MgCdS2 (P3m1) (under uniaxial strain of +4.5% in the [11-20] direction) was studied in BLYP, where its calculated electronic band gap equals 1.69 eV. Within DFT-PBE, Ni3FeSi4 (R3) is found to have a calculated electronic band gap of 0.00 eV. Within hybrid DFT (HSE06), AlB3N2P2 (Pmm2) is found to have a calculated electronic band gap of 1.08 eV. Within revPBE, tetragonal BaTiO3 (P4mm) (+1.5% biaxial strain in the (100) plane) is found to have a calculated electronic band gap of 1.88 eV. When BaTiO3 (P4mm) is measured, the band gap is 3.3 eV (n-type).